Computed values

Q: What does GGA-PBE give for neutral interstitial rubidium (Rb$_{\mathrm{i}}$) in rock-salt rubidium chloride (space group Fm$\bar{3}$m) (rubidium-rich, 32 atoms/cell) (remark: doubtful: it includes the strain energy of another functional's geometry)?
A: The E$_f$ is 3.05 eV.

Task: estimate the GGA-PBEsol result for a nitrogen-for-oxygen substitution (N$_{\mathrm{O}}$) (next to 1 Hf, 1 Ti and 1 V) in VTiHf$_2$O$_8$ (space group Cm) (4.17% N-doped).
Answer: net magnetic moment of the simulation cell (spin only) 2 μB and highest spin moment of any atom 0.896 μB

Q: What does GGA-PBEsol give for the (11$\bar{2}$0) face of titanium aluminide (space group P$\bar{6}$m2) (8.5 Å slab)?
A: The N(E) within ~0.2 eV of E$_F$ is 0.906 states/eV per atom.

Q: What does SevenNet-l3i5 (machine-learned potential) give for a phosphorus-for-tellurium substitution (P$_{\mathrm{Te}}$) (site 1 of 4) in HgCd$_3$Te$_4$ (space group R3m) (sublattice concentration 1/16)?
A: The substitution energy is 0.94 eV.

Q: What does DFT-LDA give for the (11$\bar{2}$0) face of alpha-titanium (space group P6$_3$/mmc) (5.8 Å slab) (remark: doubtful)?
A: The N(E) within ~0.2 eV of E$_F$ is 1.259 states/eV per atom.

Task: estimate the PBEsol0 result for a neutral carbon vacancy (V$_{\mathrm{C}}$) in Al$_2$CTe (space group R3m) (28 atoms per supercell).
Answer: calculated E$_{LUMO}$ − E$_{HOMO}$ 0.000 eV

Task: estimate the WC result for Sn$_2$SiGeO$_8$ (space group Pmmm).
Answer: calculated energy band gap 0.48 eV

Task: estimate the PET-OMAD-S (machine-learned potential) result for the (010) surface of α-ZrSi (space group Pnma) (5.7 Å film).
Answer: surface energy per unit area 1.97 J/m²

Task: estimate the GGA-PBEsol result for a strontium-for-barium substitution (Sr$_{\mathrm{Ba}}$) in barium titanate (space group Pm) (sublattice concentration 1/6).
Answer: substitution energy -0.23 eV

Task: estimate the GGA-PBEsol result for Ni substituting for Rh in RhAl3 (space group Pm-3m) (1 in 8).
Answer: N(E) within ~0.4 eV of E$_F$ 0.343 states/eV per atom

Task: estimate the GGA-PBE result for neutral boron on the tellurium site (B$_{\mathrm{Te}}$) in a sheet of B$_2$S$_2$Te (35 atoms per supercell) (remark: doubtful).
Answer: E$_{vac}$ − E$_F$ 3.80 eV

Task: estimate the r2SCAN meta-GGA result for a neutral antimony vacancy (V$_{\mathrm{Sb}}$) (site 1 of 5) in Ga$_3$In$_2$Sb$_5$ (space group Cm) (30 atoms per supercell).
Answer: average outward displacement of the defect's nearest neighbors -0.238 Å and maximum host-atom displacement 0.681 Å

Task: estimate the rev-vdW-DF2 result for a chlorine-for-selenium substitution (Cl$_{\mathrm{Se}}$) (site 3 of 5) in W$_4$S$_3$Se$_5$ (space group P3m1) (sublattice concentration 1/15) (remark: doubtful).
Answer: net magnetic moment of the simulation cell (spin only) 0.107 μB and highest spin moment of any atom 0.017 μB

Task: estimate the HSE03 result for the (11-20) surface of PbSnSSe (space group R3m) (8.5 Å film).
Answer: calculated energy band gap 1.37 eV

Task: estimate the r2SCAN meta-GGA result for InSc$_2$Y$_3$N$_6$ (space group P2/m).
Answer: lattice constant a 5.811 Å, unit cell dimension b 3.362 Å and lattice constant c 8.209 Å

Q: What does PBE+D3(BJ) give for SnSSe (space group P$\bar{3}$m1)?
A: The formation energy is -0.44 eV atom⁻¹.

Q: What does BLYP give for the (11$\bar{2}$0) face of O3-type sodium chromium disulfide (5.3 Å slab)?
A: The E$_{vac}$ − E$_F$ is 3.44 eV.

Task: estimate the PET-OMAD-S (machine-learned potential) result for the (100) surface of RhCuAl4 (space group I422) (9.0 Å film).
Answer: surface energy per unit area 1.67 J/m²

Q: What does r2SCAN meta-GGA give for a neutral Si-on-P antisite (site 3 of 3) in a sheet of SiP (36-atom cell, P-rich)?
A: The E$_f$ is 2.20 eV.

Q: What does revPBE give for Ru$_3$Al$_2$Sc (space group P$\bar{3}$m1)?
A: The N(E) within ~0.4 eV of E$_F$ is 0.850 states/eV per atom.

Task: estimate the PET-OMat-S (machine-learned potential) result for LiCsBrCl (space group P4/nmm).
Answer: formation energy -1.91 eV atom⁻¹

Q: What does GGA-PBE give for the (100) face of WGeSi (space group P4/nmm) (11.4 Å slab) (remark: doubtful: it includes the strain energy of another functional's geometry)?
A: The surface energy per unit area is 2.20 J/m².

Q: What does PET-OMat-S (machine-learned potential) give for the (110) surface of SrCa (space group P4/mmm) (11.5 Å film)?
A: The surface energy per unit area is 0.33 J/m².

Task: estimate the PET-MAD-S 1.6 (machine-learned potential) result for TlCu$_2$Se$_2$ (space group I4/mmm).
Answer: V/N 21.2 Å³/atom